DFT results

Formula & Symmetry & Case & Method & Remark & Result \\
\hline
borosilicate glass B-O scission by H$_2$PO$_4$⁻ (aqueous, cluster model BF$_2$-OSi(OH)$_3$) & - & with 3 extra explicit water molecules and 1 M etchant, via an associative route & PBE0-D3(BJ)/SMD//B3LYP-D4 & this method missed its lab check; rough, as its top isn't a saddle & free energy of activation ΔG$_{act}$ (25 °C, max. rise from reactants or any prior minimum) 72.6 kJ mol⁻¹; log10 of the Eyring rate constant per bond (s⁻¹) at 25 °C and 1 M etchant 0.1 \\
a-Ga-Zn-O (cation ratio Ga:Zn = 2:1) & - & O atom (bonded to 3 Ga at 1.88 to 1.90 Å), defect-free, melt-quenched sample 7 & r2SCAN with semicore states & such values missed their lab check; a learned potential made the glass & nuclear quadrupole coupling constant C_Q of ¹⁷O 5.94 MHz \\
non-crystalline GeSe$_2$ & - & reaction Ge-Se + HCl → Ge-Cl + H-Se of one molecule with one Ge-Se bond, breaking one 2.44 Å bond, chosen for its low saddle-point energy, between an attacked Ge with 2 Se ligands and a leaving Se linking 2 Ge at an angle of 94° & PBE0-D3(BJ) on r2SCAN+rVV10 geometries & barely checked against measurements; a learned potential made the glass; probably about 0.2 eV too low, to judge by coupled cluster on molecules; the attacked bond doesn't fully break & energy of the activated complex relative to the free gas and the bare glass 0.33 eV; transition-state energy above the molecule's lowest state beside the bond 0.59 eV \\
t-phase Hf$_{0.5}$Zr$_{0.5}$O$_2$ (P42/nmc) with 6.25% Na (cation-site basis) and 4.69% compensating O vacancies (O-site basis) & - & zero external stress, random alloy modelled by one Hf$_{15}$Zr$_{15}$Na$_2$O$_{61}$ SQS & hybrid DFT (HSE06) & not checked against measurements; the tetragonal cell is distorted, and is tetragonal only on average & ε$_∞$ (mean) 4.42 \\
clean (010) surface of β-Ga$_2$O$_3$ & - & surface Ga atom (bonded to 3 O, and to C of the adsorbate; 0.1 Å above the adsorbate-free surface's top heavy atom) beside reacted GaMe3 (split into C2H6Ga (on O) and CH3 (on Ga)), surface concentration Γ = 0.73 nm⁻² & r2SCAN on r2SCAN+rVV10 geometries & the surface is metastable, as it has a lower form; other products may be lower & ground-state Bader charge of Ga 1.68 e; q$_{Bader}$(Ga) with the core hole (hole charge included) 2.04 e \\
CH2 adsorbed on Si-terminated IrSi(011) (axes b < a < c) precovered with 8.9 CH3 per nm² & - & surface cell area 1.57 nm² & r2SCAN+rVV10//rev-vdW-DF2 & the same calculation in rev-vdW-DF2 missed its lab check on clean surfaces; the layer has a lower arrangement that the search missed & reaction energy of formation from gaseous CH$_4$ and gaseous H$_2$ 1.11 eV; adsorption energy penalty vs. the clean surface (positive = weaker binding) 0.51 eV \\
hydroxylated hexagonal La2O3(0001), with 10.0 OH per nm² & - & surface O atom (bonded to H and La, and to Al of the adsorbate; 1.1 Å above the adsorbate-free surface's top heavy atom) beside the adsorbed product of the step O-H* + O-AlMe(OiPr)* → (O)2Al(OiPr)* + CH4 (earlier: AlMe2(OiPr) monomer binds at O-H and loses Me as CH4), coverage 0.83 per nm² & r2SCAN ΔSCF on r2SCAN+rVV10 geometries & its lab check passed, but had no case like this; one of several forms of this termination; the surface is metastable, as it has a lower form; the substrate's O line converged slowly; the product may have lower forms; a little less sure, as it converged slowly & O 1s core-level shift with respect to the substrate line 3.55 eV; O 1s XPS shift due to final-state effects, measured from the substrate's own peak 2.03 eV \\
As1 Ta1 & I4$_1$md & free-standing 1.62 nm diameter [110] nanowire, 58 atoms per unit cell, composition Ta$_{29}$As$_{29}$, T = 300 K, transport along the wire axis & RPBE on rescaled r2SCAN geometries & not checked against measurements; partly reconstructed from the ideal cut; a lower structure may have been missed & ballistic Landauer conductance 3.46 G₀; ballistic conductance normalised to cross-sectional area 0.127 ×10¹⁵ S/m²; conductance per unit cross section relative to bulk in the ballistic limit 2.91; bulk-normalized conductivity (CRTA, same τ as bulk) 0.775 \\
Mo(110), with half a layer of O in threefold hollows (2×1) & - & C atom (in C9H24HfN3; bonded to 2 H, N and C; one of 3 alike) of reacted Hf(NEtMe)4 (split into C9H24HfN3 (on Mo and O) and C3H8N (on Mo)), coverage 0.55 per nm² & RPBE ΔSCF on r2SCAN+rVV10 geometries & not checked against measurements; other products may be lower; the hole is probably overscreened in this small cell; a charge-transfer final state, so the main line may lie higher & core-level C 1s binding-energy shift (relative to C bonded to 2 H, N and C in gaseous Hf(NEtMe)4, after adding the adsorbate-free surface's work function) 0.15 eV \\
hydrogen-terminated silicon (100)-(2×1) with one hydrogen atom at each end of every dimer & - & band of the skeletal bend at N bonded to two C and Hf (mixed with the skeletal bend at Hf bonded to three N and Si; the 2nd highest in wavenumber of 3 such; one mode per cell) at the reacting site after the step Si-H* + Hf(NEt2)4 → Si-Hf(NEt2)3* + HNEt2, cell area 1.2 nm² & r2SCAN+rVV10 & the product may have lower forms & harmonic frequency ω 479 1/cm; harmonic frequency ω of the deuterated analog (D for H) 426 1/cm \\
clean bixbyite Y$_2$O$_3$(111) surface & - & surface Y atom (bonded to 5 O, and to Cl of the adsorbate; 0.9 Å below the adsorbate-free surface's top heavy atom; one of 3 alike) beside reacted HCl (split into Cl (on Y) and H (on O)), surface concentration Γ = 0.52 nm⁻² & PBEsol ΔSCF on r2SCAN+rVV10 geometries & its lab check passed, but had no case like this; its calibration, in a metal, may not carry over; other products may be lower; less sure for a transition metal in a compound & E$_B$(Y 3d5/2) (adsorbate-free surface E$_{vac}$ = 0, calibrated to one experimental line) 160.97 eV \\
single Cs atom on free-standing monolayer 1H-WS$_2$ with a V_WS6 vacancy complex (one W and its six S neighbours missing) & - & as adsorbed & r2SCAN+rVV10 & this method missed its lab check & distance of the atom from the monolayer mid-plane 2.97 Å \\